Simulation summary

crystal	case	method	remark	result
amorphous oxide of In and Ga in the atomic ratio 1:5	O atom (bonded to 3 Ga; to 1 In and 3 Ga without the defect; 2.79 Å from the defect) at an O vacancy holding two H (charge +2; as one H on metal and a hydroxyl; the missing O was bonded to 3 Ga; nearest metals Ga at 1.8 Å, Ga at 2.1 Å, Ga at 2.1 Å, Ga at 3.1 Å and Ga at 3.6 Å)	HSE06 on r2SCAN geometries	such values missed their lab check; a learned potential made the glass	¹⁷O quadrupolar coupling constant C_Q 5.76 MHz
amorphous oxide of Ga and Zn in the atomic ratio 1:2	O atom (of a hydroxyl; neighbours Ga at 1.94 Å (which has 5 O), Ga at 2.03 Å (6 O), Zn at 2.10 Å (4 O); H at 0.973 Å; 0.97 Å from the defect) at interstitial H (charge +1; as a hydroxyl; nearest metals Ga at 2.5 Å, Zn at 2.6 Å, Zn at 2.7 Å, Ga at 2.8 Å and Zn at 3.0 Å)	r2SCAN meta-GGA	such values missed their lab check; a learned potential made the glass; includes a lasting rearrangement of the glass	¹⁷O quadrupolar coupling constant C_Q -6.92 MHz; asymmetry parameter of the nuclear quadrupole interaction 0.44
InGaZnO₄ quenched into the amorphous state at 3 K ps⁻¹	O atom (bonded to 2 In and 2 Zn; to 1 In and 2 Zn without the defect; 2.53 Å from the defect) at an O vacancy with one H 2.2 Å away (charge -1; as H on metal; the missing O was bonded to 1 In, 1 Ga and 2 Zn; the metals nearest to the vacant site are Ga at 1.7 Å, Zn at 1.8 Å, Zn at 2.3 Å, In at 2.4 Å and Zn at 2.9 Å)	r2SCAN meta-GGA	such values missed their lab check; a learned potential made the glass; metals trap two of the electrons, and in HSE06 such forms are almost never as stable as charge +1	¹⁷O quadrupolar coupling constant C_Q -3.37 MHz; asymmetry parameter of the nuclear quadrupole interaction 0.78
amorphous In-Zn oxide (In:Zn = 5:1)	O atom (bonded to 4 In at 2.08 to 2.27 Å), defect-free, quenched sample 4	r2SCAN with semicore states	such values missed their lab check; a learned potential made the glass	¹⁷O quadrupolar coupling constant C_Q -1.97 MHz
amorphous InGaZnO_x (In/Ga/Zn molar ratio 4/1/1)	O atom (bonded to 1 In and 2 Ga; to 1 In and 3 Ga without the defect; 3.85 Å from the defect) at interstitial H (charge -1; as a hydroxyl; nearest metals In at 2.6 Å, In at 2.6 Å, In at 2.7 Å, Ga at 3.1 Å and In at 3.1 Å)	LAK on r2SCAN geometries	such values missed their lab check; a learned potential made the glass; metals trap two of the electrons, and in HSE06 such forms are almost never as stable as charge +1; includes a lasting rearrangement of the glass	¹⁷O quadrupolar coupling constant C_Q 5.02 MHz
amorphous InGaZnO_x (In/Ga/Zn molar ratio 3/2/1)	O atom (bonded to 1 In and 2 Ga; 2.94 Å from the defect) at an O vacancy (charge +2; the missing O was bonded to 4 In; nearest metals In at 2.4 Å, In at 2.4 Å, In at 2.6 Å, In at 2.7 Å and Ga at 3.3 Å)	r2SCAN meta-GGA	such values missed their lab check; a learned potential made the glass; includes a lasting rearrangement of the glass	¹⁷O quadrupolar coupling constant C_Q 5.68 MHz; asymmetry parameter of the nuclear quadrupole interaction 0.67
amorphous oxide of Ga and Zn in the atomic ratio 2:1	O atom (bonded to 1 Ga and 3 Zn; 3.69 Å from the defect) at an O vacancy holding one H (charge +1; as H on metal; the missing O was bonded to 2 Ga and 1 Zn; nearest metals Ga at 2.1 Å, Zn at 2.4 Å, Ga at 2.5 Å, Ga at 2.6 Å and Zn at 3.2 Å)	LAK on r2SCAN geometries	such values missed their lab check; a learned potential made the glass	¹⁷O quadrupolar coupling constant C_Q -1.31 MHz
amorphous Ga-Zn oxide (Ga:Zn = 5:1)	O atom (neighbours Ga at 1.79 Å (which has 4 O), Ga at 1.91 Å (5 O), Ga at 2.01 Å (4 O); 2.52 Å from the defect) at interstitial H (charge -1; as H on metal; nearest metals Ga at 1.6 Å, Ga at 2.3 Å, Ga at 2.6 Å, Ga at 3.0 Å and Ga at 3.2 Å)	LAK on r2SCAN geometries	such values missed their lab check; a learned potential made the glass; usually not the lowest form at this charge	¹⁷O quadrupolar coupling constant C_Q 5.20 MHz; asymmetry parameter of the nuclear quadrupole interaction 0.69
amorphous oxide of In and Ga in the atomic ratio 2:1	O atom (bonded to 3 In and 1 Ga; 2.75 Å from the defect) at interstitial H (charge -1; as H on metal; nearest metals In at 2.0 Å, In at 2.0 Å, Ga at 3.0 Å, Ga at 3.2 Å and In at 3.5 Å)	r2SCAN meta-GGA	such values missed their lab check; a learned potential made the glass; usually not the lowest form at this charge; includes a lasting rearrangement of the glass; the sign means little, as η is near 1	¹⁷O quadrupolar coupling constant C_Q -2.58 MHz; asymmetry parameter of the nuclear quadrupole interaction 0.91
amorphous oxide of In and Ga in the atomic ratio 1:1	O atom (bonded to 1 In and 2 Ga; 2.97 Å from the defect) at an O vacancy holding one H (charge +1; as H on metal; the missing O was bonded to 1 In and 2 Ga; nearest metals Ga at 1.6 Å, In at 2.1 Å, Ga at 2.1 Å, In at 3.5 Å and Ga at 3.7 Å)	HSE06 on r2SCAN geometries	such values missed their lab check; a learned potential made the glass	¹⁷O quadrupolar coupling constant C_Q 5.76 MHz
amorphous InGaZnO_x (In/Ga/Zn molar ratio 2/3/1)	O atom (bonded to 1 In, 1 Ga and 2 Zn; 2.81 Å from the defect) at interstitial H (charge -1; as a hydroxyl; nearest metals Ga at 2.3 Å, In at 2.7 Å, In at 2.8 Å, In at 3.1 Å and Ga at 3.2 Å)	r2SCAN meta-GGA	such values missed their lab check; a learned potential made the glass; it may ionize in a larger cell; metals trap two of the electrons, and in HSE06 such forms are almost never as stable as charge +1	¹⁷O quadrupolar coupling constant C_Q 2.34 MHz; asymmetry parameter of the nuclear quadrupole interaction 0.41
amorphous Ga-Zn oxide (Ga:Zn = 1:5)	O atom (neighbours Zn at 1.91 Å (which has 4 O), Zn at 1.92 Å (4 O), Zn at 1.92 Å (4 O), Zn at 2.41 Å (4 O); 2.79 Å from the defect) at interstitial H (charge -1; as H on metal; nearest metals Zn at 1.6 Å, Zn at 1.6 Å, Zn at 2.8 Å, Zn at 2.9 Å and Zn at 3.2 Å)	HSE06 on r2SCAN geometries	such values missed their lab check; a learned potential made the glass; usually not the lowest form at this charge; includes a lasting rearrangement of the glass	¹⁷O quadrupolar coupling constant C_Q 2.33 MHz; asymmetry parameter of the nuclear quadrupole interaction 0.34
amorphous In-Ga-Zn oxide (In:Ga:Zn = 1:4:1)	O atom (bonded to 2 In and 1 Ga; to 2 In and 2 Ga without the defect; 3.56 Å from the defect) at an O vacancy holding two H (charge +2; as one H on metal and a hydroxyl; the missing O was bonded to 3 Ga; nearest metals Ga at 1.5 Å, Zn at 2.9 Å, Ga at 3.0 Å, Ga at 3.0 Å and Ga at 3.0 Å)	HSE06 on r2SCAN geometries	such values missed their lab check; a learned potential made the glass; includes a lasting rearrangement of the glass	¹⁷O quadrupolar coupling constant C_Q 5.23 MHz
amorphous oxide of In and Zn in the atomic ratio 2:1	O atom (bonded to 2 In and 2 Zn; to 1 In and 2 Zn without the defect; 3.51 Å from the defect) at interstitial H (charge -1; as a hydroxyl; nearest metals Zn at 2.5 Å, Zn at 2.7 Å, In at 2.7 Å, In at 3.0 Å and In at 3.0 Å)	r2SCAN meta-GGA	such values missed their lab check; a learned potential made the glass; the structure isn't a minimum in HSE06; it may ionize in a larger cell; metals trap two of the electrons, and in HSE06 such forms are almost never as stable as charge +1; includes a lasting rearrangement of the glass	¹⁷O quadrupolar coupling constant C_Q 4.01 MHz; asymmetry parameter of the nuclear quadrupole interaction 0.79
amorphous InGaZnO_x (In/Ga/Zn molar ratio 2/1/3)	O atom (bonded to 1 In, 1 Ga and 2 Zn at 1.85 to 2.32 Å), defect-free, quenched sample 6	r2SCAN with semicore states	such values missed their lab check; a learned potential made the glass	¹⁷O quadrupolar coupling constant C_Q 2.72 MHz
amorphous In-Ga-Zn oxide (In:Ga:Zn = 3:1:1)	O atom (bonded to 2 In and 2 Zn at 1.91 to 2.34 Å), defect-free, quenched sample 6	r2SCAN with semicore states	such values missed their lab check; a learned potential made the glass	¹⁷O quadrupolar coupling constant C_Q 3.48 MHz
amorphous oxide of Ga and Zn in the atomic ratio 1:1	O atom (bonded to 2 Ga and 1 Zn at 1.81 to 2.08 Å), defect-free, quenched sample 5	r2SCAN with semicore states	such values missed their lab check; a learned potential made the glass	¹⁷O quadrupolar coupling constant C_Q 5.46 MHz
amorphous oxide of In and Zn in the atomic ratio 1:1	O atom (bonded to 1 In and 3 Zn; 3.32 Å from the defect) at an O vacancy holding one H (charge +1; as H on metal; the missing O was bonded to 1 In and 2 Zn; nearest metals Zn at 1.7 Å, Zn at 1.9 Å, In at 2.2 Å, Zn at 3.3 Å and Zn at 3.5 Å)	r2SCAN meta-GGA	such values missed their lab check; a learned potential made the glass; the sign means little, as η is near 1	¹⁷O quadrupolar coupling constant C_Q -2.26 MHz; asymmetry parameter of the nuclear quadrupole interaction 0.94
amorphous oxide of In and Ga in the atomic ratio 1:2	O atom (bonded to 2 In and 1 Ga at 1.85 to 2.07 Å), defect-free, quenched sample 3	LAK on r2SCAN geometries	such values missed their lab check; a learned potential made the glass	¹⁷O quadrupolar coupling constant C_Q 4.20 MHz
amorphous oxide of In and Zn in the atomic ratio 1:2	O atom (bonded to 4 Zn; 3.13 Å from the defect) at an O vacancy holding one H (charge +1; as H on metal; the missing O was bonded to 1 In and 3 Zn; nearest metals Zn at 1.7 Å, In at 1.9 Å, Zn at 2.2 Å, Zn at 2.7 Å and In at 3.3 Å)	HSE06 on r2SCAN geometries	such values missed their lab check; a learned potential made the glass; the sign means little, as η is near 1	¹⁷O quadrupolar coupling constant C_Q 2.46 MHz